DFT results

[CHGNet 0.3.0 (machine-learned potential)] Ni2InSb [No. 31], under uniaxial strain of -4.5% in the [001] direction, other dimensions fixed: strain energy = 11.91 meV/atom, uniaxial stress (+ tensile, − compressive) = -5.061 GPa
[PET-OMat-S (machine-learned potential)] SnGeSiN4 [No. 6], under +3.6% shear between [010] and [001]: strain energy = 2.228 meV/atom, shear component of the stress tensor = 1.625 GPa